With DFT (PBE), we obtain for cubic indium nitride an a of 5.055 Å, a density ρ of 6.626 g/cc and a mean distance to the closest neighbouring atom of 2.189 Å. Measurements on it find a = 4.98 Å (3C, 298 K) and a density of 6.97 g/cm³ (cubic, X-ray). Calculations on ordered Zr0.25Ti0.75O2 in C222 with DFT (PBE) yield an a of 5.443 Å, a cell parameter along the b axis of 10.03 Å, a c-axis lattice parameter of 5.452 Å, a density ρ of 4.049 g/cc, a mean distance to the closest neighbouring atom of 1.954 Å and a shortest Zr–neighbor distance in the first coordination shell of 2.061 Å. With DFT (PBE), we obtain for WTiO5 in Amm2 (-3% biaxial strain in the (100) plane) an a of 3.802 Å, a cell parameter along the b axis of 3.710 Å, a c-axis lattice parameter of 12.46 Å, a density ρ of 5.890 g/cc, a mean distance to the closest neighbouring atom of 1.869 Å and a shortest W–neighbor distance in the first coordination shell of 1.792 Å. Calculations on AlScBi2O6 in P4/mmm (at 10 GPa) with DFT (PBEsol) yield an a of 5.379 Å, a c-axis lattice parameter of 3.869 Å, a density ρ of 8.692 g/cc, a mean distance to the closest neighbouring atom of 2.023 Å and an average distance from the Bi site to its 12 nearest neighbors of 2.706 Å.